{"formula": "ZnBeO2", "sg": "Pna21, No. 33", "xc": "HSE06", "net magnetization [μB per atom]": 0.0}
{"formula": "MgFeCrO4", "sg": "Imma", "xc": "r²SCAN+U", "net magnetization [μB per atom]": 0.3}